{"compound": "PuPa₂Sr₃P₆", "space_group": "#12", "method": "r2SCAN+rVV10", "partial DOS of Sr 4d states at EF per eV and Sr atom": 0.37, "partial DOS of Pa 6d states at EF per eV and Pa atom": 0.40, "partial DOS of Pa 5f states at EF per eV and Pa atom": 1.53, "partial DOS of Pu 6d states at EF per eV and Pu atom": 0.55, "partial DOS of Pu 5f states at EF per eV and Pu atom": 0.81, "partial DOS of P 3p states at EF per eV and P atom": 0.034}
{"compound": "MnVNb", "space_group": "#74", "method": "r2SCAN", "partial DOS of Nb 4d states at EF per eV and Nb atom": 0.53, "partial DOS of V 3d states at EF per eV and V atom": 0.59, "partial DOS of Mn 3d states at EF per eV and Mn atom": 0.48}
{"compound": "BiAuPt", "space_group": "#216", "method": "r2SCAN", "partial DOS of Pt 5d states at EF per eV and Pt atom": 0.30, "partial DOS of Au 5d states at EF per eV and Au atom": 0.12, "partial DOS of Bi 6s states at EF per eV and Bi atom": 0.029, "partial DOS of Bi 6p states at EF per eV and Bi atom": 0.47}
{"compound": "Cu₃Mg₂", "space_group": "#64", "method": "r2SCAN", "partial DOS of Cu 3d states at EF per eV and Cu atom": 0.080}